- cyclohexene adsorbed on α-cristobalite SiO2(101) with 4.9 single silanols per nm², molecular adsorption, coverage 0.61 nm⁻²: ωB97M-V//r2SCAN+rVV10 (remark: the same calculation in r2SCAN+rVV10 missed its lab check) adsorption energy (negative if bound) -0.61 eV
- BF3 on amorphous Si3N4 bearing NH2 and NH at 4.3 and 4.3 per nm², respectively, molecular adsorption, coverage 0.86 nm⁻²: HSE06-D3//r2SCAN+rVV10 (remark: not checked against measurements; one small patch, and a learned potential made the glass; the surface is metastable, as it has a lower form) adsorption energy (negative if bound) -1.60 eV
- c-[C(C(CH3)2)CHCHC(CH2)CHCH] adsorbed on Ru(0001): rev-vdW-DF2 (remark: this method missed its lab check) adsorption energy (negative if bound) -4.46 eV, formation energy (against CH4(g) and H2(g)) 6.28 eV
- N2O adsorbed on Si(110)-(1×1)-H with monolayer H termination of the top Si atoms, molecular adsorption, coverage 0.80 nm⁻²: rev-vdW-DF2//r2SCAN+rVV10 (remark: not checked against measurements; at best metastable, as a reacted form is lower in r2SCAN+rVV10) adsorption energy (negative if bound) -0.13 eV